Computed values

DFT-HSE06 run on AlHf7C2N2 (space group Pmm2) finished: calculated electronic band gap = 0.00 eV